First-principles data

According to r²SCAN-L, TiGa₂ (Cmmm) (+1.2% axial strain in the [010] direction) has a D(E) averaged from about 0.2 eV below to about 0.2 eV above EF of 0.422 states/eV per atom.
According to LAK, ZrS (P4/nmm) (+3% biaxial strain in the (110) plane) has a D(E) averaged from about 0.2 eV below to about 0.2 eV above EF of 0.664 states/eV per atom, a Fermi velocity averaged over the Fermi surface of 4.266 10⁵ m/s, a strain-induced change in total energy of 21.25 meV/atom and an average in-plane stress (tensile positive) of 5.585 GPa.